HSE gives triclinic RbCuBr<sub>6</sub> (P-1, no. 2) a calculated least direct gap of 0.94 eV and a calculated band gap with spin-orbit coupling of 0.66 eV.